DFT results

formula, space group, system, theory, remark, result, lab value
Ag-Cu-Sn compound Ag2CuSn, P21/m, "(0 1 0)-oriented surface, 6.9 Å film", rev-vdW-DF2, -, electron work function 4.61 eV, -
In2AlAs2Sb(0 1 0), Imm2, 8.6 Å film, HSE06, "doubtful: the k-points may have missed a band edge, or a crossing of bands", E_vac − E_CBM 3.69 eV, -
CuPt-ordered InGaAs2(11-20), -, 12.5 Å film, r²SCAN, -, surface energy per unit area 0.58 J/m², -
MgIn2As (magnesium indium arsenide), Cm, -, WC, -, electronic DOS in a window of about ±0.4 eV centered on the Fermi energy 0.273 states/eV per atom, -
Ga2AlAsSb2(0 1 0), Imm2, 4.2 Å film, PBEsol, -, ionization potential 4.96 eV, -
δ3-molybdenum mononitride, -, "substitutional oxygen on the nitrogen site (O_N) (site 2 of 2), 1 in 16", PBEsol, -, electronic DOS in a window of about ±0.4 eV centered on the Fermi energy 0.379 states/eV per atom, -
orthorhombic TiNiSi, Pnma, "(010) surface, 3.6 Å film", PBEsol, -, electronic DOS in a window of about ±0.2 eV centered on the Fermi energy 0.891 states/eV per atom, -
PdNiSi4 (palladium nickel silicide), R-3m, "(11-20)-oriented surface, 5.9 Å film", PBE, -, electron work function 4.87 eV, -
β-InSe, P63/mmc, "sheet, 1 layer", rVV10, -, cleavage energy Ecl 0.31 J/m², -
TaNbO5 (tantalum niobium oxide), P21/m, "(0 1 0)-oriented surface, 3.8 Å film", PBEsol, -, mean nearest-neighbour (NN) spacing 1.855 Å; slab thickness between the outermost nuclei 2.234 Å; min. internuclear distance 1.808 Å, -
Cu2CdSnO4 (copper cadmium tin oxide), C2/m, -, PBE, -, calculated energy of the lowest unoccupied state relative to the highest occupied state 0.135 eV, -
Cs2PdHgI6 (cesium palladium mercury iodide), I4/mmm, "neutral antisite mercury on the palladium sublattice (Hg_Pd), 40-atom cell, from the pure elements", MACE-MPA-0 (machine-learned potential), -, energy of formation 0.05 eV, -
magnesium metasilicate (MgSiO3), C2/m, -, HSE06@PBE, -, calculated direct band gap 6.299 eV, "MgSiO3 (enstatite, Pbca): band gap 8.8 eV (300 K, normal-incidence specular reflectance)"
MgZn4S5 (magnesium zinc sulfide), I-4, "(1 0 0)-oriented surface, 12.8 Å film", PBEsol+D3, -, E_vac − E_CBM 4.19 eV, -
AgAlSSe(0 1 0), Cc, 4.2 Å film, PET-MAD-S 1.6 (machine-learned potential), -, surface energy per unit area 0.38 J/m², -
BaPI(0 1 0), Cc, 5.1 Å film, PBE, "doubtful: the cells may differ in a second way, such as a distortion that only some of them made, so their differences needn't come from the stated change", ionization potential 3.82 eV, -
Ta8N5 (tantalum nitride), P4/mmm, -, AM05, -, electronic DOS in a window of about ±0.4 eV centered on the Fermi energy 0.515 states/eV per atom, -
Ru-Pd compound RuPd, P4/mmm, -, LAK, -, "electronic DOS in a window of about ±0.4 eV centered on the Fermi energy 1.460 states/eV per atom; Drude ħω_p (rms average over x, y and z) 7.423 eV; ab-plane unscreened plasma frequency 7.423 eV; free-carrier plasma energy in the c direction 7.425 eV; direction-averaged resistivity scaling figure of merit (ρ0λ) 4.788 10⁻¹⁶ Ω m²; basal-plane ρλ 5.138 10⁻¹⁶ Ω m²", -
InGa4Sb5 (indium gallium antimonide), R3m, "(11-20)-oriented surface, 6.6 Å film", RPBE, -, ionization potential 4.37 eV, -
MgZn2O3 (magnesium zinc oxide), P3m1, "substitutional gallium on the zinc site (Ga_Zn) (site 1 of 4), 8.33% Ga", PBE, -, lattice parameter along the a axis 3.303 Å; c 15.72 Å; avg. dopant–NN distance (4 neighbors) 1.911 Å; volume change per atom 0.748 %, -
MgZnO2 (magnesium zinc oxide), R-3m, "(10-10)-oriented surface, 3.5 Å film", PBEsol, -, mean nearest-neighbour (NN) spacing 1.977 Å; slab thickness between the outermost nuclei 2.307 Å; min. internuclear distance 1.961 Å, -
TiGe3O8, P2, -, PET-MAD-S 1.6 (machine-learned potential), -, volume 9.4 Å3/atom, -
PbBiFeTiO6, Imm2, -, HSEsol, -, largest local magnetic moment (spin contribution) 4.120 μ_B, -
In6Ga2Se5S3, Pm, -, PET-OMat-S+D3(BJ) (machine-learned potential), -, formation energy from the elements -0.53 eV/atom, -
MnCoF4 (manganese cobalt fluoride), -, "(100)-cut slab, about 10 Å thick ({110} on the underlying tetragonal axes), with Cl for the outermost F", PBE+U, -, ionization potential 5.86 eV, -
Ta3CrTe8 (tantalum chromium telluride), -, 2D sheet, PW91, not the ground state, net magnetization 0.20 μB/atom, -
ilmenite magnesium metastannate(0001), -, 18.8 Å film, HSE06@PBE, -, ionization potential 7.45 eV, -
2H-WTe2, P63/mmc, "sheet, 2 layers", rev-vdW-DF2, -, mean nearest-neighbour (NN) spacing 2.735 Å; vertical distance between the top and bottom atoms 10.69 Å; mean interlayer distance 7.049 Å, -
Ir2PtNiSi4, Pm, -, LDA, -, electronic DOS in a window of about ±0.4 eV centered on the Fermi energy 0.238 states/eV per atom, -
WRuIr2O8 (tungsten ruthenium iridium oxide), Cmmm, "neutral interstitial oxygen (O_i), 24-atom cell, from the pure elements", LDA, doubtful: it includes the strain energy of another functional's geometry, energy of formation 1.77 eV, -
WMo3Ge4Si4, P4mm, "neutral vacant silicon site (Va_Si) (next to 4 Ge, 5 Mo and 1 Si), 24-atom cell", r²SCAN, -, mean outward NN displacement Δr around the defect -0.013 Å; maximum host-atom displacement 0.150 Å, -
SrCaPbTiO6, I-4, -, LDA+U, -, volume 12.6 Å3/atom, -